First-principles data

Calculations on a fluorine-on-selenium substitution in ZnMgTeSe (R3m, no. 160) with r²SCAN+rVV10 with HSE06 band edges (remark: further charges may be stable) yield an ε(1+/1-) − Ev of 1.55 eV and an Ec − ε(1+/1-) of 0.99 eV.
With r²SCAN, we obtain for the (301) IrNi8 surface (I4/mmm, no. 139) (terminated by IrNi8 over IrNi8) an out-of-plane displacement of outer nickel atoms (positive away from the slab centre) of -0.04 Å and an out-of-plane displacement of outer iridium atoms (positive away from the slab centre) of -0.02 Å.
Calculations on an arsenic-on-selenium substitution in scandium(III) selenide (C2/m, no. 12) (8j, frac. coords. 0.25 0.34 0.76) with DD-RSH-CAM yield an ε(0/1-) − Ev of 0.59 eV and an Ec − ε(0/1-) of 1.05 eV.
With r²SCAN+rVV10 with HSE06 band edges, we obtain for Zr on Bi's site in rhombohedral Bi2Te3 (R-3m) (remark: further charges may be stable) an ε(1+/0) − Ev of 0.85 eV and an Ec − ε(1+/0) of 0.00 eV.
Calculations on the (110) surface of GaAl4Sb5 (Imm2) (ending in half a plane of Ga over Sb) with r²SCAN+rVV10 yield an out-of-plane displacement of outer gallium atoms (positive away from the slab centre) of -0.96 Å.
With r²SCAN, we obtain for the (101) D023-Ga3Zr surface (terminated by a half layer of Ga over Ga, Ga and Zr) an out-of-plane displacement of outer gallium atoms (positive away from the slab centre) of -0.04 Å.
With r²SCAN+U, we obtain for the (101) VGaMgO4 surface (Imma, no. 74) (terminated by a half layer of O over MgV2, from the bulk band edges) a VBM depth below vacuum of 5.79 eV.
With HSE, we obtain for interstitial H in LuBiO3 (C2/c) an ε(1+/1-) − Ev of 3.31 eV and an Ec − ε(1+/1-) of 0.79 eV.